PET-MAD-S 1.6 (machine-learned potential) predicts that orthorhombic OSeSi (I2₁2₁2₁, no. 24) (remark: doubtful: the cell and its end members may not have kept one structure) has a mixing enthalpy with respect to I-42d SiO₂ and I-42d SiSe₂ of 148.3 meV/atom.